Q: What does SCAN+rVV10 give for rhombohedral BiLa6AsO12 [R-3] (remark: doubtful: the cell and its end members may not have kept one structure)?
A: The energy of mixing from La3BiO6 and La3AsO6 in the R-3 structure is -19.88 meV/atom.